Calculated properties

Formula  Symmetry  Case  Functional  Remark  Result
AlH(N(CH$_3$)$_2$)2* on Al-terminated Ni$_2$Al$_3$(10$\bar{1}$1)  -  -  rev-vdW-DF2  -  zero-point energy change on adsorption 0.05 eV; work function change on adsorption (one adsorbate per 1.21 nm²) -0.34 eV; highest harmonic wavenumber of the adsorbate 3011 cm-1
gaseous Fe(allyl)  -  name: (allyl)iron  binary-encounter-Bethe (BEB) theory on G0W0 levels//ωB97X-D3(BJ)  not checked against measurements; a ground state's spin is unsure  total electron-impact ionization cross section at 50 eV 11.7 Å²; total electron-impact ionization cross section at 70 eV 12.3 Å²; total electron-impact ionization cross section at 100 eV 12.0 Å²; total electron-impact ionization cross section at 200 eV 9.79 Å²; total electron-impact ionization cross section at 500 eV 6.00 Å²; total electron-impact ionization cross section at 1000 eV 3.72 Å²
5-layer stack of H-MoTe2 in AbA BcB AbA BcB CaC stacking  -  site letters run upward through the stack, cations lowercase and anions uppercase  DFT (LDA)  not checked against measurements  spacing between the facing atomic planes of layers 1 and 2 (from the bottom) 3.330 Å; spacing between the facing atomic planes of layers 2 and 3 (from the bottom) 3.342 Å; spacing between the facing atomic planes of layers 3 and 4 (from the bottom) 3.343 Å; spacing between the facing atomic planes of layers 4 and 5 (from the bottom) 3.331 Å
monoclinic HfO$_2$  -  nitrogen-for-oxygen substitution neighboring a tantalum-for-hafnium substitution, charge +1, spin 1/2, on the O site with 3 Hf at a mean 2.08 Å, about C1 symmetry, nucleus: N with 1 Ta at 2.02 Å and 2 Hf at 2.16 to 2.22 Å, part of the defect and with the most spin  DFT-HSE06  this charge is never the stable one  isotropic ¹⁴N hyperfine coupling a 19.0 MHz; axial ¹⁴N hyperfine coupling b (A∥ = a + 2b) 36.3 MHz; quadrupole coupling eQVzz/h of ¹⁴N 6.21 MHz; field-gradient asymmetry η 0.15; net spin on the atom (in its Voronoi cell) 0.835 electrons; net s spin on the atom (in its PAW sphere) 0.017 electrons
reaction Mo(PhMe)2* → Mo(PhMe)* + PhMe* on Mo(110) precovered with 9.1 NH per nm²  -  supercell area of 1.75 nm²  harmonic transition-state theory on rev-vdW-DF2  this method missed its lab check on clean surfaces' barriers; the layer has a lower arrangement that the search missed; the path may rise further; any barrier to entering the layer is left out; only an estimate, as no saddle converged; may be too fast, as any rise to the separated fragments isn't counted  log10 of the reaction probability per collision from the gas (300 °C, if the layer doesn't block it) -3.3
TaN  P-62m  Bi on Ta's site, the lowest of the inequivalent sites  DFT-r2SCAN  -  Bader charge of Bi 0.74 e; magnetic moment of Bi 0 μB; relaxation volume 6.8 Å³; shortest Bi-N distance 2.28 Å; shortest Bi-Ta distance 2.96 Å
N on O's site near the interface of amorphous HfO2 on amorphous In3GaZn2O8  -  6.4 Å into the amorphous In3GaZn2O8 from interface 1, at a site bonded to 1 Ga + 2 In + 1 Zn, Fermi level at the VBM of amorphous In3GaZn2O8, against N2 molecules and O2 molecules  DFT-r2SCAN  one site in one model; includes a wider rearrangement of the stack; not checked against measurements  formation energy (charge +3) 2.72 eV; formation energy (charge +2) 3.06 eV; formation energy (charge +1) 4.49 eV
first transition state in the aqueous cleavage of the Zn-O bond of Zn(OH)(H2O)2-OSn(OH)3 (a cluster model of an oxide of In, Ga, Zn or Sn, such as IGZO or ITO) by HCl  -  3 further explicit waters, etchant at 1 mol/L, its parts already together, a path on which the metal first binds the new group; at this point: Zn-Cl forms  ωB97M-V/SMD//B3LYP-D4  -  Zn-O Wiberg bond order (bond to the leaving group) 0.18
hexagonal La2O3  P-3m1  interstitial O next to interstitial O, charge -1, spin 1/2, about C1 symmetry, nucleus: O with 4 La at 2.34 to 2.41 Å and 2 O at 2.41 to 2.56 Å, 2.41 Å from the atom with the most spin  DFT-HSE06  this charge is never the stable one  isotropic ¹⁷O hyperfine coupling a -25.6 MHz; axial ¹⁷O hyperfine coupling b (A∥ = a + 2b) -22.1 MHz; quadrupole coupling eQVzz/h of ¹⁷O -1.22 MHz; field-gradient asymmetry η 0.13; net spin on the atom (in its Voronoi cell) 0.127 electrons; net s spin on the atom (in its PAW sphere) 0.004 electrons
interstitially incorporated Co in amorphous Sc$_2$O$_3$  -  total charge 0, sample mean over the set of cells  DFT-r2SCAN  a learned potential made the glass  Bader charge of Co (at the start of migration) 0.30 e; net spin moment (at the start of migration) 1 μB; distance from Co to its nearest atom (at the start of migration) 1.87 Å; strain energy of the glass (at the start of migration) 1.17 eV
a-SiO$_2$ with 4.1 OH/nm²  -  etch step (*O)2Si(OH)2 + HF(g) → (*O)SiF(OH)2 + *OH (HF breaking the Si-O back bond), one Si at the site coordinated before the step to O at 1.60, 1.63, 1.64 and 1.64 Å, 1.45 nm² simulation cell  transition-state theory on rev-vdW-DF2//r²SCAN+rVV10  r2SCAN+rVV10 missed its lab check on barriers; one patch of a glass that a learned potential made; one site of one small amorphous model; the surface is metastable, as it has a lower form  log10 of the rate constant of crossing the barrier in s⁻¹ (from the adsorbed state, 25 °C) -7.2; log10 of the rate constant of crossing the barrier in s⁻¹ (from the adsorbed state, 250 °C) 1.2; log10 of the rate constant of crossing the barrier in s⁻¹ (from the adsorbed state, 600 °C) 5.7
tetragonal rutile SnO$_2$  -  rhodium-for-tin substitution, charge 0, spin 1/2, about D2h symmetry, nucleus: Rh with 6 O at 1.97 to 2.01 Å, part of the defect and with the most spin  DFT-HSE06  transition-metal guests' couplings missed their lab check; the orbital term is left out, and may be large  principal ¹⁰³Rh hyperfine value (smallest in size) 16.6 MHz; principal ¹⁰³Rh hyperfine value (middle in size) 18.2 MHz; principal ¹⁰³Rh hyperfine value (largest in size) 88.1 MHz; core-polarization part of the isotropic ¹⁰³Rh hyperfine coupling 14.8 MHz
interface-adjacent O interstitial in the Al$_2$O$_3$/GaN(0001) heterostructure  -  2.2 Å into the GaN from interface 1, the Ga face, (0001), of GaN against Al2O3, bonded to 4 Ga at charge +2, bonded to 3 Ga at charge -2  TASK  one site in one model; a metastable level in HSE06; not converged with the cell's size; the same calculation in HSE06 missed its lab check  transition level above valence band of GaN (-1/-2) 1.43 eV
initially bare Si(111), with adatoms and rest atoms (2×2), then modified (added H: 2.6 per nm²)  -  recoil ejection of SiH from the surface, kick along the outward normal to the group SiH as a whole, which has 3 Si-Si bonds to the surface and whose Si lies 2.86 Å below the highest atom, 1.54 nm² cell at 0 K, one trajectory after a recoil of 8.937 eV  r²SCAN molecular dynamics  -  gain in potential energy (at 7.12 fs) 0.98 eV; gain in potential energy (at 14.88 fs) 3.18 eV; gain in potential energy (at 24.45 fs) 5.29 eV; gain in potential energy (at 36.15 fs) 6.41 eV; gain in potential energy (at 52.06 fs) 6.97 eV; gain in potential energy (at 75.76 fs) 7.34 eV
Mo$_3$Si  Pm$\bar{3}$n  Cr$_3$Si-type, uniaxial tension along [100], other stress components relaxed  DFT-r2SCAN  past the first instability in r2SCAN  shortest Mo-Mo distance (among the unstrained crystal's neighbours, at the highest stress) 2.29 Å; longest Mo-Mo distance (among the unstrained crystal's neighbours, at the highest stress) 3.24 Å; shortest Mo-Si distance (among the unstrained crystal's neighbours, at the highest stress) 2.58 Å; longest Mo-Si distance (among the unstrained crystal's neighbours, at the highest stress) 3.44 Å
gaseous MoO2(NMe2)2  -  name: bis(dimethylamido)dioxomolybdenum  G0W0@ωB97X-D3(BJ)//ωB97X-D3(BJ)  not checked against measurements  binding energy of occupied level 19 (counted from the highest, with levels of like energy grouped) 26.9 eV; binding energy of occupied level 20 (counted from the highest, with levels of like energy grouped) 27.3 eV; binding energy of occupied level 21 (counted from the highest, with levels of like energy grouped) 27.7 eV; binding energy of occupied level 22 (counted from the highest, with levels of like energy grouped) 27.8 eV
bond cleavage in adsorbed MoO(OH)Br$_2$ yielding MoO$_2$Br$_2$* + H* on the Mo/Si termination of tetragonal MoSi$_2$(110)  -  -  optB88-vdW//rev-vdW-DF2  the same calculation in rev-vdW-DF2 missed its lab check  activation barrier from the adsorbed reactant 0.88 eV
a-GaZnO (Ga:Zn = 1:1)  -  Ga atom (bonded to 4 O; 3.37 Å from the defect) at an O vacancy (charge +2; the missing O was bonded to 2 Ga and 1 Zn; nearest metals Ga at 2.0 Å, Ga at 2.1 Å, Zn at 2.5 Å, Ga at 3.3 Å and Ga at 3.4 Å)  DFT-r2SCAN  not checked against measurements; a learned potential made the glass; without the cell's charged background, about 0.2 eV higher per unit of positive charge; with the core hole its sign may differ  initial-state Ga 1s binding-energy shift (relative to its element's mean in the defect-free film) 0.79 eV; initial-state Ga 1s binding-energy shift (relative to the same atom without the defect) 0.15 eV
pristine TiN (100) facet  -  surface Ti atom (bonded to 5 N, and to Si of the adsorbate; 0.1 Å below the adsorbate-free surface's top heavy atom; one of 2 alike) beside the adsorbed product of the step Si2Cl6 → SiCl3* + SiCl3* (SiCl3 = trichlorosilyl), adsorption density 0.86 nm⁻²  r²SCAN ΔSCF on r²SCAN+rVV10 geometries  its lab check passed, but had no case like this; its calibration, in a metal, may not carry over; the product may have lower forms  core-level Ti 2p3/2 binding energy (from the Fermi level, calibrated to one measured line) 454.77 eV
amorphous indium gallium zinc oxide with an atomic ratio of In:Ga:Zn = 2:3:1  -  In atom (bonded to 6 O at 2.06 to 2.39 Å), melt-quench model no. 5, without defects  r²SCAN with semicore states  such values missed their lab check, which had only other elements; a learned potential made the glass  quadrupole coupling C_Q of ¹¹⁵In 160 MHz
near-interfacial V_O defect with one H atom added, a-HfO$_2$ on a-SiO$_2$  -  distance from interface 1 into the amorphous HfO$_2$: 2.0 Å  DFT-r2SCAN  one site in one model; includes a wider rearrangement of the stack; not checked against measurements  binding energy (positive if bound) relative to a free H atom (charge -1 before and after) 2.80 eV; binding energy (positive if bound) relative to a free H atom (charge -2 before and after) 2.62 eV; binding energy (positive if bound) relative to a free H atom (Fermi level at the CBM of amorphous HfO2) 2.97 eV
zinc-blende GeSi  F$\bar{4}$3m  cerium-for-silicon substitution  DFT-r2SCAN  -  distance from the Ce atom to its nearest neighbour, Ge (charge 0) 2.77 Å; displacement of the Ce atom from the lattice site (charge 0) 1.13 Å
Se-substituted AlAs (F-43m, As-site dopant fraction 6.25%, dopant concentration 1.4×10²¹ cm⁻³)  -  periodic dopants in charge state q = 0, undoped lattice parameters from r2SCAN, w/o SOC  TASK on r²SCAN geometries  not checked against measurements  Fermi level above the conduction band edge (undoped host with as many electrons in rigid bands) 0.521 eV; density of states at the Fermi level (undoped host with as many electrons in rigid bands) 4.7e+21 per eV per cm³
wurtzite AlN  P63mc  Zn on Al's site next to a vacancy of N, charge -1, spin 1/2, about Cs symmetry, nucleus: N with 4 Al at 1.87 to 1.91 Å, 4.84 Å from the atom with the most spin, mean of 2 alike  r²SCAN on HSE06 geometries  in a test radical the isotropic part was over 25% off the all-electron value  isotropic ¹⁴N hyperfine coupling a 18.8 MHz; axial ¹⁴N hyperfine coupling b (A∥ = a + 2b) 1.70 MHz